DFT results

dangling bond on a twofold-coordinated N atom (two Si neighbors) close to the SiO$_2$/Si$_3$N$_4$ interface, distance from interface 2 into the amorphous Si$_3$N$_4$: 6.0 Å | HSE06 (remark: one site in one model; the glass itself may hold the carrier; this method missed its lab check) | (+1/0) charge transition level above the VBM of amorphous Si$_3$N$_4$ 0.17 eV